Formula; Space group; Case; Method; Remark; E_f [eV]
SiTe2 (silicon ditelluride); -; neutral Si on the Te site (Si_Te) in a sheet, 36-atom supercell, Te-rich conditions; DFT (PBE); doubtful; 0.2
monoclinic ZnCd2Hg3S3Te3; Cm; neutral Te on the Hg site (Te_Hg) (site 2 of 2), 36-atom simulation cell, with respect to the elemental phases; r²SCAN+D4; doubtful: it includes the strain energy of another functional's geometry; 1.8